Calculated properties

According to B2GP-PLYP-D3(BJ)//ωB97X-D3(BJ), dissociative ionization of gaseous RuHCl into RuCl + H⁺ + 2 e⁻ by electron impact (remark: not checked against measurements; a ground state's spin is unsure) has a 0 K thermochemical threshold energy of 15.87 eV.
At the r2SCAN level, Li migration by the interstitial mechanism in cubic BAs [F-43m] (path: the lowest for long-range travel, charge +1) (remark: not checked against measurements) shows a ΔP<sub>min</sub>, lowest principal value of the transition-state elastic dipole tensor less the orientational average of the ground-state one (P > 0 for expansion) of -2.1 eV, a second-largest eigenvalue of the migration dipole tensor P<sub>sad</sub> − ⟨P<sub>gs</sub>⟩, ground state averaged over its orientations, positive sign for dilation of 4.8 eV and a highest principal value of the activation elastic dipole tensor (saddle point minus orientation-averaged ground state, positive for expansion) of 4.8 eV.
According to scalar-relativistic PBE0, a free pair of neutral potassium and krypton atoms (lowest electronic state found, head-on collision, vs. center-of-mass energy) (remark: not checked against measurements) has a minimum internuclear distance at a collision energy of 1000 eV of 0.542 Å and a minimum internuclear distance at a collision energy of 3000 eV of 0.3692 Å.
At the transition-state theory on ωB97M(2)//PBE0-D3(BJ) level, the gas-phase reaction Mg(vinyl)2 → MgH(vinyl) + C2H2 (remark: not checked against measurements) shows a log10(k∞/s⁻¹) at 200 °C of -9.0, a log10(k∞/s⁻¹) at 300 °C of -5.1 and a log10(k∞/s⁻¹) at 400 °C of -2.4.
At the rev-vdW-DF2 level, CH<sub>3</sub>C/Ni(111) (remark: this method missed its lab check) shows a formation energy relative to CH<sub>4</sub>(g) and H<sub>2</sub>(g) of 1.25 eV.
According to r2SCAN, interstitial N at the coincidence interface of Si-terminated CoSi2(111) with β-Si3N4(0001) (1 solute per 0.49 nm², 4:1 surface unit cell match, twist angle 0°, Si<sub>3</sub>N<sub>4</sub> strain -1.2% and -1.2%) (remark: not checked against measurements; an idealized interface, with no sites tried inside the Si3N4; may not be fully relaxed; the fracture surfaces are metastable; includes a transfer of charge that parted faces wouldn't have) has an interstitial-solute segregation energy to the Si<sub>3</sub>N<sub>4</sub> fracture surface from bulk CoSi<sub>2</sub> (negative for favorable segregation) of -0.82 eV.
At the r2SCAN level, a Ga atom (neighbours O at 1.82, 1.84, 1.85 and 1.87 Å; nearest metal In at 2.99 Å) in amorphous InGaZnO<sub>4</sub> cooled from the melt at 270 K/ps (quenched structure 3, no defects) (remark: not checked against measurements; a learned potential made the glass) shows an initial-state Ga 1s core-level binding energy shift relative to the Ga average in the defect-free film of -0.14 eV.
At the DD-r2SCAN level, the C self-interstitial in 3C-silicon carbide (lowest-energy configuration for each charge state) (remark: not checked against measurements) shows a lowest principal value of the elastic dipole tensor for q = +1, E<sub>F</sub> = E<sub>VBM</sub> (positive = expansive) of 8.7 eV, a second-largest principal value of the elastic dipole tensor P<sub>ij</sub> at q = +1 with the Fermi level at the valence band edge (positive sign for expansion) of 18.7 eV and a highest principal component of the elastic dipole tensor, P<sub>max</sub> (charge state +1, Fermi level at the valence band maximum, positive for expansion of the host) of 24.7 eV.
According to RPBE on rescaled r2SCAN geometries, an excess carbon atom in a-Ru<sub>50</sub>Ta<sub>50</sub> (in one cell, at the most stable site, with nearby atoms Ru 2.10, Ta 2.14, Ta 2.15, Ru 2.17, Ta 2.17, Ta 2.21 Å away, without zero-point energy) (remark: not checked against measurements; a learned potential made the glass) has a solution energy at the most stable site (per atom, from diamond) of -0.90 eV.
At the r2SCAN+SOC + a Boltzmann size-effect model level, Ti2Rh [I4/mmm] (averaged over orientations, single crystal with fully diffuse surfaces) (remark: not checked against measurements; its bulk resistivity comes from a calculation that missed its lab check) shows a 295 K resistivity of a square nanowire, 5 nm × 5 nm cross-section of 42.0 μΩ·cm, a 295 K resistivity of a square nanowire, 10 nm × 10 nm cross-section of 26.2 μΩ·cm, a 295 K resistivity of a square nanowire, 20 nm × 20 nm cross-section of 18.1 μΩ·cm and a 295 K resistivity of a square nanowire, 50 nm × 50 nm cross-section of 13.4 μΩ·cm.
According to LDA, perovskite-phase SrTiO<sub>3</sub> with 2 tantalum substituted for titanium and 1 strontium vacancy for every 4 formula units (most favorable arrangement found, cell and ions relaxed, space group C2, referred to pseudo-cubic axes a ≤ b ≤ c) (remark: the same calculation in r2SCAN+rVV10 missed its lab check; the cell is polar, so this may be a frozen ferroelectric's response; omits the quantum motion that keeps real SrTiO3 non-polar) has a soft phonon frequency for polarization along a of 40 cm-1, a wavenumber of the soft transverse optical phonon polarised along b of 45 cm-1, a soft TO mode frequency for E ∥ c of 117 cm-1, a relative weight of the soft mode in the phonon part of the permittivity (E ∥ a) of 0.42, a relative weight of the soft mode in the phonon part of the permittivity (E ∥ b) of 0.37 and a Δε<sub>soft</sub>/ε<sub>ion</sub> along c of 0.43.
According to optB88-vdW//rev-vdW-DF2, Ni(CH2CCH2)Cp adsorbed on Si-terminated NiSi2(111) (remark: the same calculation in rev-vdW-DF2 missed its lab check) has a reaction energy of formation from solid nickel, gaseous CH<sub>4</sub> and gaseous H<sub>2</sub> of 7.81 eV.
According to r2SCAN ΔSCF on r2SCAN+rVV10 geometries, a surface Hf atom (bonded to 6 O, and to P of the adsorbate; 3.3 Å below the adsorbate-free surface's top heavy atom) beside intact adsorbed PH3 on a-HfO<sub>2</sub> functionalized with OH at 6.7 groups/nm² (adsorbed at a surface density of 0.84 × 10¹⁴ per cm²) (remark: its lab check passed, but had no case like this; one small patch, and a learned potential made the glass; its calibration, in a metal, may not carry over; less sure for a transition metal in a compound) has a Hf 4f7/2 core ionization energy (relative to the vacuum level of the surface with no adsorbate, calibrated using one experimental peak) of 20.75 eV.
According to RPBE//rev-vdW-DF2, the decomposition of surface-bound CH<sub>3</sub>CHCHCH<sub>2</sub> to surface-bound CH<sub>2</sub>CHCHCH<sub>2</sub> and hydrogen adatom on Rh(111) (remark: not checked against measurements) has a surface reaction energy ΔE, each adsorbate in its own cell of -0.04 eV.
According to r2SCAN+rVV10//rev-vdW-DF2, SiHI<sub>2</sub>/Mo(111) (remark: the same calculation in rev-vdW-DF2 missed its lab check; some starts fell apart, so it may be short-lived) has a ΔE<sub>form</sub> with HI, SiH<sub>4</sub> and H<sub>2</sub> gases as the energy reference of -4.65 eV.
At the B2GP-PLYP-D3(BJ)//ωB97X-D3(BJ) level, the gas-phase dissociative electron attachment e⁻ + Ga(tBu) → Ga⁻ + tBu (remark: not checked against measurements; an atom's spin-orbit lowering may be too small) shows a 0 K thermochemical threshold energy of 2.03 eV.